Calculated properties

At the r2SCAN+rVV10 with HSE06 band edges level, aluminum replacing zinc (Al_{Zn}) in MoZnTeO6 (space group P21212) (at the chemical potential limit most favorable to the defect) (remark: further charges may be stable) shows a ΔHf (EF = E_VBM + Eg/2) of 0.18 eV.